Cd2HgZnTe4 (P3m1, No. 156), P3m1 site ordering, fraction of unlike pairs = 40% | LDA (remark: doubtful: it includes the strain energy of another functional's geometry) | energy relative to the P3m1 ordering with 20% unlike pairs: 0.883 meV atom⁻¹
Hf2SSeTe2 (P3m1, No. 156), P3m1 site ordering, fraction of unlike pairs = 40% | r²SCAN+rVV10 (remark: doubtful: it includes the strain energy of another functional's geometry) | energy relative to the P3m1 ordering with 20% unlike pairs: -0.182 meV atom⁻¹